Computed values

| formula | case | functional | remark | adsorption energy (negative if bound) [eV] |
|---|---|---|---|---|
| AlMe2Cl adsorbed on amorphous SiO2 with 4.1 OH per nm² | non-dissociative adsorption, θ = 0.69 nm⁻² | RPA@PBEsol//r2SCAN+rVV10 | not checked against measurements; one small patch, and a learned potential made the glass; counts from the monomer, though the vapour can be largely dimers; the surface is metastable, as it has a lower form | -1.34 |